Calculated properties

## tetragonal Ba$_3$HfSnO$_7$ (I4mm, No. 107)
mBJ results
remark: doubtful
orientationally averaged effective hole mass (harmonic average): 1.886 mₑ

## tetragonal CO$_2$ (carbon dioxide) (P4$_2$/mnm, No. 136)
SCAN+rVV10 results
remark: doubtful
orientationally averaged effective hole mass (harmonic average): 2.793 mₑ

## orthorhombic C$_2$H$_3$N$_5$O$_2$ (P2$_1$2$_1$2$_1$, No. 19)
TASK results
remark: doubtful
orientationally averaged effective hole mass (harmonic average): 5.979 mₑ

## lithium niobate-type zinc metagermanate
PBEsol+D3 results
orientationally averaged effective hole mass (harmonic average): 2.401 mₑ

## monoclinic C$_2$H$_2$N$_6$O$_4$ (P2$_1$/c, No. 14), at 4 gigapascals
PBEsol+D3(BJ) results
remark: doubtful
orientationally averaged effective hole mass (harmonic average): 5.542 mₑ

## monoclinic C$_5$Cl$_3$MnO$_5$Sn (P2$_1$/c, No. 14)
HSEsol results
remark: doubtful
orientationally averaged effective hole mass (harmonic average): 6.709 mₑ

## triclinic C$_6$H$_{10}$N$_4$O (P$\bar{1}$, No. 2)
EV93 results
remark: doubtful
orientationally averaged effective hole mass (harmonic average): 5.727 mₑ

## rhombohedral CuGaSi$_2$O$_6$ (R3, No. 146), under biaxial strain of -2% in the (0001) plane
rSCAN results
remark: doubtful
orientationally averaged effective hole mass (harmonic average): 5.695 mₑ

## C20H17ClN2O4 (P1), at 1.5 GPa
HSE06+D3(BJ) results
remark: doubtful
orientationally averaged effective hole mass (harmonic average): 2.685 mₑ

## monoclinic Sc$_3$GaAl$_2$N$_6$ (Cm, No. 8), ε_[001] = -0.8%, uniaxial
DFT (r2SCAN) results
orientationally averaged effective hole mass (harmonic average): 0.622 mₑ
strain energy E$_s$: 0.683 meV/atom
uniaxial stress (tension positive): -2.063 GPa

## Cd4SnSiO8 (P2/m), at 6 GPa
DFT (PBEsol) results
remark: doubtful
orientationally averaged effective hole mass (harmonic average): 4.860 mₑ

## trigonal B2 Ba1 Be2 F2 O6 Zn1 (P-3, no. 147), under an applied pressure of 4 GPa
hybrid DFT (HSE06) results
remark: doubtful
orientationally averaged effective hole mass (harmonic average): 1.930 mₑ

## LaInS2 (R-3m), at 1 GPa
TM results
orientationally averaged effective hole mass (harmonic average): 0.367 mₑ

## orthorhombic SnGeSe$_2$ (Pmn2$_1$, No. 31), ε_[100] = +0.5%, uniaxial
DFT (r2SCAN) results
orientationally averaged effective hole mass (harmonic average): 0.277 mₑ

## rhombohedral Ni$_2$ZrSnO$_6$ (R3, No. 146), FM state
optB88-vdW results
remark: doubtful
orientationally averaged effective hole mass (harmonic average): 1.928 mₑ

## tetragonal KCuBi$_2$O$_2$S$_2$ (P$\bar{4}$m2, No. 115)
r2SCAN+D3(BJ) results
orientationally averaged effective hole mass (harmonic average): 1.026 mₑ

## C4H24Cl2N8NiO8Se4 (P-1)
r2SCAN+rVV10 results
orientationally averaged effective hole mass (harmonic average): 2.412 mₑ
highest spin magnetic moment among all atomic sites: 1.588 μ_B

## C7H9N (Fdd2)
vdW-DF-cx results
remark: doubtful
orientationally averaged effective hole mass (harmonic average): 3.903 mₑ

## tetragonal AgCdPS$_4$ (I$\bar{4}$, No. 82), lattice parameters set to NaCdPS$_4$ values
DFT (PBEsol) results
remark: doubtful
orientationally averaged effective hole mass (harmonic average): 0.996 mₑ

## monoclinic Be$_2$Si$_2$P$_3$As (C2, No. 5)
SCAN+rVV10 results
orientationally averaged effective hole mass (harmonic average): 0.285 mₑ

## rhombohedral Cu$_3$VS$_3$Te (R3m, No. 160)
DFT (PBEsol) results
orientationally averaged effective hole mass (harmonic average): 0.543 mₑ
Voigt–Reuss–Hill shear modulus: 27.35 GPa
VRH Young's modulus: 68.74 GPa
elastic constant C$_{11}$: 79.53 GPa
elastic constant C$_{12}$: 26.38 GPa

## triclinic IBrCl$_2$ (P$\bar{1}$, No. 2)
r2SCAN+D4 results
orientationally averaged effective hole mass (harmonic average): 2.186 mₑ

## monoclinic C$_6$H$_8$I$_2$N$_2$Ni (P2/c, No. 13)
SOGGA results
remark: doubtful
orientationally averaged effective hole mass (harmonic average): 3.696 mₑ

## orthorhombic SrTaNO$_2$ (Pmc2$_1$, No. 26), ε_[010] = -1%, uniaxial
DFT (PBEsol) results
remark: doubtful
orientationally averaged effective hole mass (harmonic average): 0.729 mₑ